Simulation summary

the sublimation In2(C8H18As)2(Et)4(s) → In2(C8H18As)2(Et)4(g) (C8H18As has SMILES CC(C)(C)[As-]C(C)(C)C), molecular crystal, space group P2/c, 2 formula units per primitive cell
functional: rev-vdW-DF2
remark: this method missed its lab check on differences between like compounds; this functional's sublimation energies depend on the pseudopotentials
sublimation enthalpy at 298 K: 153.2 kJ/mol

unfunctionalized NiAl(110), ordered monolayer of the carboxylic acid C12H24O2 (R-COOH → RCOO* + ½ H2, R = undecyl), packing density 3.46 molecules/nm², 2 per supercell
functional: BEEF-vdW on rev-vdW-DF2 geometries
remark: not checked against measurements
reaction energy per molecule (from the uncoated surface and the gas, negative if favourable): -2.02 eV
work function of the uncoated surface: 4.89 eV

amorphous La2Si2O7, reaction La-O + HBr → La-Br + H-O of one molecule with one La-O bond, at one 2.64 Å bond picked for a low product, with the attacked La bonded to 9 O, and the leaving O to 3 La at angles of 95° and 138° to the bond
functional: PBE0-D3(BJ) on r2SCAN+rVV10 geometries
remark: a learned potential made the glass
calculated gap of the cell at Γ (before the molecule comes): 6.68 eV

amorphous-phase HfAl2O5, reaction Hf-O + HBr → Hf-Br + H-O of one molecule with one Hf-O bond, at one 2.96 Å bond picked as typical, with the attacked Hf bonded to 6 O, and the leaving O to 3 Al at angles of 74°, 77° and 136° to the bond
functional: r2SCAN+rVV10
remark: a learned potential made the glass; other bonds change too; the molecule falls apart with no barrier; includes a settling of the glass itself; the search may have missed a lower form; counted from a lower form of the glass
zero-point correction to the reaction energy (from the free gas and the empty glass): 0.17 eV

clean monoclinic HfO2(001) slab, C atom (in C4H10Al; bonded to 3 H and C; one of 2 alike) of reacted AlEt3 (split into C4H10Al (on Hf and O) and C2H5 (on Hf)), coverage = 0.95/nm2
functional: r2SCAN ΔSCF on r2SCAN+rVV10 geometries
remark: not checked against measurements; the surface is metastable, as it has a lower form; other products may be lower
core-level C 1s binding-energy shift (relative to C bonded to 3 H and C in gaseous AlEt3): -0.62 eV
initial-state part of the C 1s shift (relative to C bonded to 3 H and C in gaseous AlEt3): 0.44 eV
final-state (screening) part of the C 1s shift (relative to C bonded to 3 H and C in gaseous AlEt3): -1.06 eV

substitutional Co on Ru sites at the RuAl(110)/O-terminated α-quartz SiO2(0001) coincidence interface, one impurity atom per 1.26 nm², near-coincidence match of 10:6 surface cells, in-plane rotation 0°, misfit accommodated by straining SiO2 1.1% and -1%
functional: r2SCAN meta-GGA
remark: this method missed its lab check; an idealized interface, with no sites tried inside the SiO2; the partner has distorted; the host has moments that may be an artifact; the interface was relaxed in a higher electronic state; the conductor would break within itself first; the fracture surfaces are metastable; the bare oxygen-rich face may have a lower form
Rice-Wang change in the work of separation per solute atom (negative if embrittling) (solute on the RuAl fracture surface): 0.63 eV
change in the work of separation per area (solute on the RuAl fracture surface): 0.08 J/m²

polar orthorhombic (Pca21) Hf0.5Zr0.5O2 with Ce on 12.5% of the cation sites, coherent with the (001) plane of the polar phase at -2% biaxial strain, in its own most stable orientation, one SQS supercell (Hf14Zr14Ce4O64)
functional: DFT (PBEsol)
remark: not checked against measurements
shortest edge of the pseudocubic cell: 4.985 Å
middle edge of the pseudocubic cell: 5.171 Å
longest edge of the pseudocubic cell: 5.302 Å

adsorbed HCOO on Ru(10-15) bearing 1.2 preadsorbed 2,4-dimethylpentadienyl (dmpd) groups per nm², 1.69 nm² cell, dmpd: 2,4-dimethylpentadienyl
functional: optB88-vdW//rev-vdW-DF2
remark: the same calculation in rev-vdW-DF2 missed its lab check on clean surfaces; the clean surface's cell may differ in width
change in adsorption energy from the clean surface (positive if weaker): -0.04 eV